Simulation summary

compound	space group	theory	result
orthorhombic InNaK2As2	Ibam, no. 72	r²SCAN+rVV10	band centre from the valence band top (filled shells, As 4s) -9.53 eV; electrons per atom (filled shells, As 4p) 4.3; band centre from the valence band top (filled shells, As 4p) -1.27 eV
rhombohedral PuAc3Rb3O8	R-3m, no. 166	r²SCAN	sizes of spin moments (with spin-orbit coupling, Pu) 3.40 μB; net spin moment (with spin-orbit coupling) 3.83 μB per formula unit
Mg3Ga2Sn	P4/mmm	r²SCAN	states at the Fermi level per eV per atom of its element (Ga 4s) 0.099; states at the Fermi level per eV per atom of its element (Ga 4p) 0.45; states at the Fermi level per eV per atom of its element (Sn 5s) 0.075; states at the Fermi level per eV per atom of its element (Sn 5p) 0.38
Ni3PtTe8	C2/m	r²SCAN+rVV10	width of hyperbolic range 0.00 eV; mean interband ε2 from 800 to 2500 nm 42